Computed values

Rh3Bi2S2 in R-3m, neutral Bi vacancy (6-fold site), 28-atom cell, from the pure elements by DFT-r2SCAN → formation energy E_f 1.70 eV
tetragonal In₇MgSr₂ in P4̄m2, tetragonal, neutral Sr interstitial, 40-atom cell, from the pure elements by vdW-DF-cx (remark: doubtful: it includes the strain energy of another functional's geometry) → formation energy E_f 1.18 eV
triclinic ordered Ga₀.₂₅Al₀.₇₅N in P1̄, triclinic, neutral Al vacancy defect (site 2 of 3), 32-atom cell, from the pure elements by MS0 (remark: doubtful: it includes the strain energy of another functional's geometry) → formation energy E_f 7.36 eV
Mg3Cd2ZnS6 in P3m1, neutral H interstitial, 48-atom cell, from the pure elements by DFT-r2SCAN → formation energy E_f 2.40 eV
BaSn2F5I in Pmma, neutral Ba vacancy, 36-atom cell, from the pure elements by r2SCAN+rVV10 → formation energy E_f 9.55 eV
monoclinic Hg₂Cd₄Se₃Te₃ in Pm, monoclinic, neutral Hg vacancy defect (site 2 of 2), 24-atom cell, from the pure elements by DFT-PBEsol → formation energy E_f 1.74 eV
SrPt4Ge2 in P42/mnm, neutral Sr vacancy, 28-atom cell, from the pure elements by DFT-r2SCAN → formation energy E_f 2.90 eV
tetragonal ordered W₀.₅Mo₁.₅N in P4̄m2, tetragonal, neutral W vacancy defect, 24-atom cell, from the pure elements by DFT-HSE06 (remark: doubtful: it includes the strain energy of another functional's geometry) → formation energy E_f 1.05 eV
monoclinic Pt₂La₃Si₄ in C2/m, monoclinic, neutral La vacancy defect (site 1 of 2), 27-atom cell, from the pure elements by AM05 (remark: doubtful: it includes the strain energy of another functional's geometry) → formation energy E_f 4.66 eV
monoclinic RuZrSi in Cc, monoclinic, neutral Zr vacancy defect (9-fold site), 36-atom cell, from the pure elements by optB88-vdW (remark: doubtful: it includes the strain energy of another functional's geometry) → formation energy E_f 3.53 eV
tetragonal SnY₅Te₄ in I4/m, tetragonal, neutral Y vacancy defect (next to 1 Sn and 5 Te), 30-atom cell, from the pure elements by PET-OMat-S (machine-learned potential) → formation energy E_f 0.86 eV
tetragonal SnPdPt₆ in P4/mmm, tetragonal, neutral Sn-on-Pt antisite (next to 4 Pd and 8 Pt), 32-atom cell, from the pure elements by DFT (LDA) (remark: doubtful: it includes the strain energy of another functional's geometry) → formation energy E_f -1.51 eV